First-principles data

| Formula | Symmetry | Case | Method | Remark | Volume [Å³ per atom] |
|---|---|---|---|---|---|
| PdS2Cl6 | P-1 | at 1 GPa | r²SCAN+D3(BJ) | doubtful: it relaxed to a cell whose proportions differ from the given one's by over 8% | 23.7 |